DFT results

crystal, case, functional, surface formation energy [J/m^2]
fluorite-type NiSi2, "(111) face, slab thickness = 9.3 Å", DFT (PBEsol), 1.21